DFT results

Compound	Space group	Case	Functional	Result
CsTa8Si8N20	P-6m2	-	r2SCAN+rVV10	area-weighted mean surface energy from the Wulff construction 0.78 J m-2; Wulff area ratio A_{hkl}/A_total for the dominant form 78 %; equilibrium morphology flatness 6.53; elongation of the equilibrium crystal shape 1; sphericity Ψ of the equilibrium particle shape 0.54; formation energy of a 5 nm nanoparticle -1.186 eV atom⁻¹
BaNiC2	P4/nmm	-	r2SCAN meta-GGA	area-weighted mean surface energy from the Wulff construction 0.57 J m-2; Wulff area ratio A_{hkl}/A_total for the dominant form 73 %; equilibrium morphology flatness 1; elongation of the equilibrium crystal shape 1.9; sphericity Ψ of the equilibrium particle shape 0.82; formation energy of a 5 nm nanoparticle -0.017 eV atom⁻¹
Hf3GaC2	P-3m1	-	r2SCAN meta-GGA	area-weighted mean surface energy from the Wulff construction 1.87 J m-2; Wulff area ratio A_{hkl}/A_total for the dominant form 80 %; equilibrium morphology flatness 1; elongation of the equilibrium crystal shape 1; sphericity Ψ of the equilibrium particle shape 0.85; formation energy of a 5 nm nanoparticle -0.692 eV atom⁻¹
Lu2Y5N6F2	R-3m	-	r2SCAN+rVV10	area-weighted mean surface energy from the Wulff construction 0.68 J m-2; Wulff area ratio A_{hkl}/A_total for the dominant form 68 %; equilibrium morphology flatness 4.52; elongation of the equilibrium crystal shape 1; sphericity Ψ of the equilibrium particle shape 0.61; formation energy of a 5 nm nanoparticle -2.336 eV atom⁻¹
NdRuSi	P4/nmm	face: (0 0 1)	r2SCAN+rVV10	area-weighted mean surface energy from the Wulff construction 1.28 J m-2; Wulff area ratio A_{hkl}/A_total for the dominant form 47 %; equilibrium morphology flatness 2.31; elongation of the equilibrium crystal shape 1; sphericity Ψ of the equilibrium particle shape 0.83; formation energy of a 5 nm nanoparticle -0.593 eV atom⁻¹
CsNb18C9O6	P-31m	-	r2SCAN meta-GGA	area-weighted mean surface energy from the Wulff construction 0.67 J m-2; Wulff area ratio A_{hkl}/A_total for the dominant form 76 %; equilibrium morphology flatness 6.45; elongation of the equilibrium crystal shape 1; sphericity Ψ of the equilibrium particle shape 0.54; formation energy of a 5 nm nanoparticle -1.075 eV atom⁻¹
Li6OTe2	Fm-3m	-	r2SCAN meta-GGA	area-weighted mean surface energy from the Wulff construction 0.24 J m-2; equilibrium morphology flatness 1; elongation of the equilibrium crystal shape 1; formation energy of a 5 nm nanoparticle -1.340 eV atom⁻¹
GeV16S24	P-1	-	r2SCAN meta-GGA	area-weighted mean surface energy from the Wulff construction 0.31 J m-2; Wulff area ratio A_{hkl}/A_total for the dominant form 66 %; equilibrium morphology flatness 3.24; elongation of the equilibrium crystal shape 1.62; sphericity Ψ of the equilibrium particle shape 0.63; formation energy of a 5 nm nanoparticle -1.128 eV atom⁻¹